{"formula": "gas-phase reaction Si(NMe2)3(OiPr) → Si(NMe2)3(OH) + propene", "xc": "transition-state theory on ωB97M(2)//PBE0-D3(BJ)", "remark": "not checked against measurements", "log10 of the high-pressure rate constant in s⁻¹ (200 °C)": -15.4, "log10 of the high-pressure rate constant in s⁻¹ (300 °C)": -10.3, "log10 of the high-pressure rate constant in s⁻¹ (400 °C)": -6.7}
{"formula": "gas-phase reaction SeH(iBu) → SeH2 + Me2C=CH2", "xc": "transition-state theory on r²SCAN-D4//PBE0-D3(BJ)", "remark": "not checked against measurements", "log10 of the high-pressure rate constant in s⁻¹ (200 °C)": -12.4, "log10 of the high-pressure rate constant in s⁻¹ (300 °C)": -7.8, "log10 of the high-pressure rate constant in s⁻¹ (400 °C)": -4.5}
{"formula": "gas-phase reaction SiMe3(NEt2) → SiMe3(NHEt) + C2H4", "xc": "transition-state theory on ωB97M(2)//PBE0-D3(BJ)", "remark": "not checked against measurements", "log10 of the high-pressure rate constant in s⁻¹ (200 °C)": -17.9, "log10 of the high-pressure rate constant in s⁻¹ (300 °C)": -12.5, "log10 of the high-pressure rate constant in s⁻¹ (400 °C)": -8.6}
{"formula": "gas-phase reaction Mg(NEt2)2 → MgH(NEt2) + EtN=CHMe", "xc": "transition-state theory on ωB97M(2)//PBE0-D3(BJ)", "remark": "not checked against measurements", "log10 of the high-pressure rate constant in s⁻¹ (200 °C)": -1.2, "log10 of the high-pressure rate constant in s⁻¹ (300 °C)": 1.4, "log10 of the high-pressure rate constant in s⁻¹ (400 °C)": 3.2}
{"formula": "gas-phase reaction BiH2(iPr) → BiH + C3H8", "xc": "transition-state theory on ωB97M-V//PBE0-D3(BJ)", "remark": "not checked against measurements; the products need a change of spin", "log10 of the high-pressure rate constant in s⁻¹ (200 °C)": -2.9, "log10 of the high-pressure rate constant in s⁻¹ (300 °C)": -0.1, "log10 of the high-pressure rate constant in s⁻¹ (400 °C)": 2.0}
{"formula": "gas-phase reaction P(NEtMe)3 → P(NHMe)(NEtMe)2 + C2H4", "xc": "transition-state theory on CCSD(T)//PBE0-D3(BJ)", "remark": "not checked against measurements", "log10 of the high-pressure rate constant in s⁻¹ (200 °C)": -17.3, "log10 of the high-pressure rate constant in s⁻¹ (300 °C)": -12.0, "log10 of the high-pressure rate constant in s⁻¹ (400 °C)": -8.2}
{"formula": "gas-phase reaction Ca(NEt2)2 → CaH(NEt2) + EtN=CHMe", "xc": "transition-state theory on CCSD(T)//PBE0-D3(BJ)", "remark": "not checked against measurements; the saddle lies below the separated products", "log10 of the high-pressure rate constant in s⁻¹ (200 °C)": 2.3, "log10 of the high-pressure rate constant in s⁻¹ (300 °C)": 5.4, "log10 of the high-pressure rate constant in s⁻¹ (400 °C)": 6.6}
{"formula": "gas-phase reaction Li(OiPr) → LiH + Me2CO", "xc": "transition-state theory on ωB97M(2)//ωB97M-V", "remark": "not checked against measurements; the saddle lies below the separated products", "log10 of the high-pressure rate constant in s⁻¹ (200 °C)": -3.5, "log10 of the high-pressure rate constant in s⁻¹ (300 °C)": 0.2, "log10 of the high-pressure rate constant in s⁻¹ (400 °C)": 2.8}
{"formula": "the gas-phase reaction SnH3Me → SnH2 + CH4", "xc": "transition-state theory on ωB97M(2)//PBE0-D3(BJ)", "remark": "not checked against measurements", "log10 of the high-pressure rate constant in s⁻¹ (200 °C)": -12.8, "log10 of the high-pressure rate constant in s⁻¹ (300 °C)": -8.2, "log10 of the high-pressure rate constant in s⁻¹ (400 °C)": -4.9}
{"formula": "the gas-phase reaction In(OtBu) → In(OH) + Me2C=CH2", "xc": "transition-state theory on PBE0-D3(BJ)", "remark": "not checked against measurements", "log10 of the high-pressure rate constant in s⁻¹ (200 °C)": -14.1, "log10 of the high-pressure rate constant in s⁻¹ (300 °C)": -9.2, "log10 of the high-pressure rate constant in s⁻¹ (400 °C)": -5.7}
{"formula": "the gas-phase reaction SbH2(NiPr2) → SbH + HNiPr2", "xc": "transition-state theory on r²SCAN-D4//PBE0-D3(BJ)", "remark": "not checked against measurements; the products need a change of spin", "log10 of the high-pressure rate constant in s⁻¹ (200 °C)": -3.3, "log10 of the high-pressure rate constant in s⁻¹ (300 °C)": -0.4, "log10 of the high-pressure rate constant in s⁻¹ (400 °C)": 1.6}
{"formula": "gas-phase reaction B(NEt2)3 → BH(NEt2)2 + EtN=CHMe", "xc": "transition-state theory on CCSD(T)//PBE0-D3(BJ)", "remark": "not checked against measurements", "log10 of the high-pressure rate constant in s⁻¹ (200 °C)": -17.4, "log10 of the high-pressure rate constant in s⁻¹ (300 °C)": -11.8, "log10 of the high-pressure rate constant in s⁻¹ (400 °C)": -7.9}
{"formula": "gas-phase reaction Ta(NEt)(OtBu)3 → Ta(NEt)(OH)(OtBu)2 + Me2C=CH2", "xc": "transition-state theory on ωB97M(2)//PBE0-D3(BJ)", "remark": "not checked against measurements", "log10 of the high-pressure rate constant in s⁻¹ (200 °C)": -12.9, "log10 of the high-pressure rate constant in s⁻¹ (300 °C)": -8.2, "log10 of the high-pressure rate constant in s⁻¹ (400 °C)": -4.9}
{"formula": "gas-phase reaction InH2(vinyl) → InH + C2H4", "xc": "transition-state theory on PBE0-D3(BJ)", "remark": "not checked against measurements", "log10 of the high-pressure rate constant in s⁻¹ (200 °C)": -10.3, "log10 of the high-pressure rate constant in s⁻¹ (300 °C)": -6.2, "log10 of the high-pressure rate constant in s⁻¹ (400 °C)": -3.3}
{"formula": "the gas-phase reaction AsH2(OiPr) → AsH2(OH) + propene", "xc": "transition-state theory on CCSD(T)//PBE0-D3(BJ)", "remark": "not checked against measurements", "log10 of the high-pressure rate constant in s⁻¹ (200 °C)": -14.5, "log10 of the high-pressure rate constant in s⁻¹ (300 °C)": -9.5, "log10 of the high-pressure rate constant in s⁻¹ (400 °C)": -6.0}
{"formula": "gas-phase reaction Si(NMe2)3(StBu) → Si(NMe2)3(SH) + Me2C=CH2", "xc": "transition-state theory on CCSD(T)//PBE0-D3(BJ)", "remark": "not checked against measurements", "log10 of the high-pressure rate constant in s⁻¹ (200 °C)": -11.8, "log10 of the high-pressure rate constant in s⁻¹ (300 °C)": -7.3, "log10 of the high-pressure rate constant in s⁻¹ (400 °C)": -4.1}